| Compound | Symmetry | Method | Remark | Result | measured |
|---|---|---|---|---|---|
| LaLuSe3 | Cmcm | r2SCAN | - | mean atomic volume 27 Å³ per atom | - |
| cubic Ag2O | Pn-3m | HSE06 | - | computed min. direct gap 1.14 eV | band gap = 1.2 eV (approximate value) |
| CsLi4Cl5 | P4/nmm | PBE | - | computed min. direct gap 5.56 eV | - |
| Li2ZnB2O5 | C222_1 | r2SCAN | - | E_f -2.3 eV atom⁻¹ | - |
| BaMg2 | Fd-3m | r2SCAN | - | ρ_calc 3.00 g/cm^3; E_hull (compound itself excluded from the hull) 15 meV/atom; cohesive energy (E_coh) 1.90 eV atom⁻¹; total DOS at the Fermi energy 1.25 per eV per atom | - |
| BaCu2Cl6 | P2_1 | r2SCAN+rVV10 | - | total magnetic moment per atom 0.0 μB/atom | - |
| Ti2Nb2Ga | I4/mmm | r2SCAN | - | total magnetic moment per atom 0.0 μB/atom | - |
| Sc2Rh5CuB2 | P4/mbm | r2SCAN | - | E_f -0.8 eV atom⁻¹ | - |
| CdRhF6 | R-3 | r2SCAN | the magnetic order is undecided | largest atom-resolved magnetic moment 0.58 μB; μ_0M 0.11 T; energy by which FM order is favored over the best competing order 0.0 meV per magnetic atom | - |
| BaZn2Sb2 | Pnma | HSEsol | - | computed min. direct gap 0.27 eV; ρ_calc 6.31 g/cm^3; E_hull (compound itself excluded from the hull) -68 meV/atom | - |
| K3WP3 | C2/m | PBE | - | mean atomic volume 32 Å³ per atom | - |
| La2AgInSe3S2 | Cmc2_1 | r2SCAN+rVV10 | - | total magnetic moment per atom 0.0 μB/atom | - |
| Li2Ni3RhO6 | C2/m | r2SCANh | - | energy gap at the r²SCANh level 1.11 eV; E_g,dir − E_g (r2SCANh) 0.06 eV | - |
| CaSO4 | Cmcm | PBE | - | computed band gap E_g 5.6 eV | - |
| Mg2IrH7 | R-3m | r2SCAN | - | E_f -0.4 eV atom⁻¹ | - |
| BaBi2F8 | P1 | PBE | - | ρ_calc 6.68 g/cm^3; E_hull (compound itself excluded from the hull) 26 meV/atom; cohesive energy (E_coh) 4.29 eV atom⁻¹ | - |
| Eu2BeSi3 | Imm2 | r2SCAN | - | bulk modulus 73 GPa | - |
| Mn2RhSb3 | P6_322 | r2SCAN | - | mean atomic volume 21 Å³ per atom | - |
| K2CoPdF6 | P4/mbm | r2SCAN linear response | - | width of the magnon spectrum calculated by linear response 249 meV; Weiss constant θ from linear-response J_ij -413 K; magnon velocity from linear response 35.4 km/s; molecular-field Néel point from a linear-response calculation 664 K | - |
| Na11Mn2I4Cl11 | I-4m2 | r2SCAN+U+rVV10 | - | computed min. direct gap 3.12 eV | - |
| KNaCu2O4 | Pmmn | r2SCAN+rVV10 | - | Debye velocity v_D 2.13 km/s; longitudinal sound velocity along the fastest direction 8.51 km/s; slowest speed of sound in any crystal direction 1.31 km/s; longitudinal acoustic impedance of the polycrystalline aggregate 16.8 MRayl; Cahill–Watson–Pohl κ_L,min at T = 300 K 0.81 W/(m·K) | - |
| RbVF4 | P4/mbm | r2SCAN+U | - | computed min. direct gap 1.79 eV | - |
| WSe2 | P-6m2 | r2SCAN+D4 | - | ρ_calc 8.34 g/cm^3; E_hull (compound itself excluded from the hull) 23 meV/atom | WSe2 (hexagonal, P63/mmc): density = 9 g/cm³ |
| Sc2BCl | R-3m | r2SCAN+rVV10 | - | ρ_calc 3.26 g/cm^3; cohesive energy (E_coh) 5.18 eV atom⁻¹; total DOS at the Fermi energy 0.146 per eV per atom | - |
| CuBr2 | I-42d | r2SCAN+rVV10 | - | ρ_calc 4.60 g/cm^3; cohesive energy (E_coh) 2.68 eV atom⁻¹ | CuBr2 (C2/m): density = 4.72 g/cm³ (298 K), cohesive energy = 2.27 eV per atom (heats of formation) |
| ZnSiF6 | R-3 | r2SCAN | - | E_f -3.1 eV atom⁻¹ | - |
| RuP4 | C222_1 | r2SCAN | - | ρ_calc 4.81 g/cm^3; E_hull (compound itself excluded from the hull) 37 meV/atom; cohesive energy (E_coh) 4.46 eV atom⁻¹ | RuP4 (r (CdP4 type), P21/c): density = 4.86 g/cm³ (298 K, X-ray density) |
| Na3FeV2O8 | P-3 | r2SCAN | - | mean atomic volume 13 Å³ per atom | - |
| La2MnH7 | R-3m | PBE | - | computed min. direct gap 1.53 eV | - |
| orthorhombic CaHfO3 | Pnma | r2SCAN | - | ρ_calc 6.97 g/cm^3; E_hull (compound itself excluded from the hull) -38 meV/atom; cohesive energy (E_coh) 7.05 eV atom⁻¹ | - |
| ThPSe | P4/nmm | r2SCAN | - | total magnetic moment per atom 0.0 μB/atom | - |
| Cs3AuS2 | R-3c | r2SCAN | - | ρ_calc 4.49 g/cm^3; E_hull (compound itself excluded from the hull) -65 meV/atom; cohesive energy (E_coh) 3.03 eV atom⁻¹ | - |